{"compound": "MnCu4S5", "space_group": "I-4", "system": "(100) surface, 16.2 Å film", "method": "PBEsol", "magnetic moment per atom [μB per atom]": 0.10}
{"compound": "CoPt₄Zn", "space_group": "P4/mmm, #123", "method": "PBEsol", "V/N [Å³ per atom]": 14.0}
{"compound": "Zr₆C₄NO", "space_group": "C2/m, #12", "method": "HSE06", "V/N [Å³ per atom]": 12.6}
{"compound": "AuGa", "space_group": "Pnma, #62", "system": "(100) surface plane, d_slab = 12.1 Å", "method": "PBEsol", "remark": "doubtful", "density of electronic states g(E) within roughly 0.2 eV on either side of the Fermi level [states/eV per atom]": 0.323}
{"compound": "Ti₃N", "space_group": "R3̄c, #167", "system": "(101̄0) surface plane, d_slab = 7.3 Å", "method": "r²SCAN", "calculated band gap [eV]": 0.00}
{"compound": "In₃Se", "space_group": "R3̄m, #166", "system": "(112̄0) surface plane, d_slab = 9.8 Å", "method": "PBEsol", "γ_surf [J/m^2]": 0.42}
{"compound": "Cs₂RbFeF₆", "space_group": "Fm3̄m, #225", "system": "(110) surface plane, d_slab = 9.7 Å", "method": "CHGNet 0.3.0 (machine-learned potential)", "γ_surf [J/m^2]": 0.26}
{"compound": "MnPd2O6", "space_group": "P-31m", "system": "sheet, 1 layer", "method": "rVV10", "E_vac − E_CBM [eV]": 6.67}
{"compound": "NaSmTe₂", "space_group": "R3̄m, #166", "system": "(112̄0) surface plane, d_slab = 4.5 Å", "method": "HISS", "magnetic moment per atom [μB per atom]": 1.25}
{"compound": "Sr₂Ag", "space_group": "C2/m, #12", "system": "(010) surface plane, d_slab = 8.6 Å", "method": "HSE06", "WF [eV]": 2.62}
{"compound": "Pb₃CdS₂Te₂", "space_group": "Pm, #6", "system": "indium atom occupying a lead lattice site (site 3 of 3), doped with 16.7% indium", "method": "HSE06", "calculated electronic gap between occupied and empty levels [eV]": 0.000}
{"compound": "Ca₃Zn", "space_group": "Cmcm, #63", "system": "neutral zinc self-interstitial, Ca-rich limit, 24-atom supercell", "method": "PBEsol", "remark": "doubtful", "energy of formation [eV]": 0.50}
{"compound": "Sc₄Sn₃", "space_group": "I4̄3d, #220", "system": "neutral missing tin atom, 28-atom supercell", "method": "r²SCAN", "density of electronic states g(E) within roughly 0.4 eV on either side of the Fermi level [states/eV per atom]": 0.832}
{"compound": "La6IrSn2", "space_group": "P-62m", "method": "PET-OMat-S (machine-learned potential)", "remark": "without LO-TO splitting", "top zone-centre optical mode [1/cm]": 119}
{"compound": "Fe₃Pt", "space_group": "P6₃/mmc, #194", "system": "(0001) surface plane, d_slab = 19.2 Å", "method": "PBEsol", "WF [eV]": 5.02}
{"compound": "NiRhF₆", "space_group": "R3̄, #148", "method": "r²SCAN", "highest spin moment of any atom [Bohr magnetons]": 1.806}
{"compound": "Mg₂LaZnP₃", "space_group": "P6₃/mmc, #194", "system": "antimony atom occupying a phosphorus lattice site (3-fold site), 1 of 18 replaced", "method": "HSE06", "substitution energy [eV]": 0.91}
{"compound": "TaRu3Co2Al4", "space_group": "Amm2", "system": "(010) surface, 8.4 Å film", "method": "PBEsol", "average distance from each atom to its closest neighbor [Å]": 2.512, "distance between the top and bottom atomic planes of the slab [Å]": 6.447, "shortest nearest-neighbor distance [Å]": 2.444}
{"compound": "TlGaSe2", "space_group": "I4/mcm", "system": "(100) surface, 8.0 Å film", "method": "SevenNet-0 (machine-learned potential)", "γ_surf [J/m^2]": 0.09}
{"compound": "HfZrSSe₃", "space_group": "Cm, #8", "system": "2D slab, 2-layer-thick film", "method": "HSE06+D3", "average distance from each atom to its closest neighbor [Å]": 2.600, "thickness excluding van der Waals radii [Å]": 9.472, "average layer-to-layer distance [Å]": 6.311}
{"compound": "L12 ScRh₃", "system": "(111) surface plane, d_slab = 6.7 Å", "method": "HSE06", "remark": "doubtful: it includes the strain energy of another functional's geometry", "γ_surf [J/m^2]": 2.00}
{"compound": "Ba₂Hf₃O₈", "space_group": "C2/m, #12", "system": "(110) surface plane, d_slab = 5.7 Å", "method": "r²SCAN", "E_vac − E_CBM [eV]": 1.33}
{"compound": "Y8Al", "space_group": "I4/mmm", "system": "(100) surface, 10.4 Å film", "method": "SCAN+rVV10", "density of electronic states g(E) within roughly 0.2 eV on either side of the Fermi level [states/eV per atom]": 1.559}
{"compound": "MnV₃Cr₃Ru", "space_group": "Pmmm, #47", "method": "AM05", "density of electronic states g(E) within roughly 0.4 eV on either side of the Fermi level [states/eV per atom]": 0.780}
{"compound": "RhPdBi₄", "space_group": "P4/mmm, #123", "system": "cadmium atom occupying a bismuth lattice site, 1 of 16 replaced", "method": "r²SCAN", "density of electronic states g(E) within roughly 0.4 eV on either side of the Fermi level [states/eV per atom]": 0.481}
{"compound": "BaAl₂Si₂", "space_group": "I4/mmm, #139", "system": "(101) surface plane, d_slab = 4.0 Å", "method": "SOGGA", "γ_surf [J/m^2]": 1.13}
{"compound": "Co₅Pt₇", "space_group": "Cm, #8", "method": "HSE06", "density of electronic states g(E) within roughly 0.4 eV on either side of the Fermi level [states/eV per atom]": 0.354, "spin polarisation in the vicinity of the Fermi level [%]": -15.36, "highest spin moment of any atom [Bohr magnetons]": 2.434}
{"compound": "CaGe₂P₂", "space_group": "R3̄m, #166", "system": "2D slab, 2-layer-thick film", "method": "HSE06", "remark": "doubtful", "WF [eV]": 3.69}
{"compound": "Nb₂FePd", "space_group": "P4/mmm, #123", "method": "r²SCAN", "density of electronic states g(E) within roughly 0.2 eV on either side of the Fermi level [states/eV per atom]": 0.821, "average Fermi velocity [10⁵ m/s]": 3.609}
{"compound": "W₂Mo₂STe₇", "space_group": "P1, #1", "system": "neutral hydrogen interstitial, 24-atom host supercell, chemical potentials taken from the elemental phases", "method": "r²SCAN+rVV10", "energy of formation [eV]": 0.58}
{"compound": "LiLa₂FeO₆", "space_group": "R3̄, #148", "system": "bismuth atom occupying an iron lattice site, 1 of 4 replaced", "method": "r²SCAN", "remark": "not the ground state; doubtful", "substitution energy [eV]": 2.81}
{"compound": "Hf₂PSe", "space_group": "R3m, #160", "system": "(112̄0) surface plane, d_slab = 5.4 Å", "method": "vdW-DF3-opt2", "WF [eV]": 4.05}